Calculated properties

thallium lanthanum yttrium selenide Tl3LaY2Se6 [C2/m]
functional: r2SCAN
r2SCAN gap without the coupling: 1.63 eV

barium platinum uranium oxide BaPtUO6 [P-31c]
functional: r2SCAN
r2SCAN gap without the coupling: 1.38 eV

Sn2(BF4)F3 [Pnma]
functional: r2SCAN
r2SCAN gap without the coupling: 4.76 eV

strontium magnesium tin nitride SrMg3SnN4 [I41/a]
functional: r2SCAN
r2SCAN gap without the coupling: 1.96 eV